[r2SCAN molecular dynamics] SiO2, recoil event initiated on the silicon sublattice, quartz (α) structure, 4 O nearest neighbours, 180-atom supercell, 0 K, displacement direction roughly opposite one bond, 3° off it, 66° from the closest bond direction, angle to c axis 68°, 1.4 Å impact parameter on the Si atom 4.7 Å ahead, one trajectory after a 42.8 eV kick: number of oxygen vacancies remaining = 0.00, number of silicon vacancies remaining = 1, total number of atoms left in interstitial, off-lattice or antisite positions = 11, number of replacement atoms (excluding antisites) = 0.00, final displacement of the primary knock-on atom = 4.5 angstrom